Formula, Case, Method, r(Ru–S_lig) [Å], Distance from Ru to the nearest coordinated water oxygen [Å], Length of the longest ruthenium–water bond [Å]
aqueous [Ru(CH4N2S)(H2O)5]³⁺, "octahedral, doublet, ligand bound by 1 S; ligand, in any protonation state: thiourea", B3LYP-D4/C-PCM with no outer waters, 2.271, 2.068, 2.128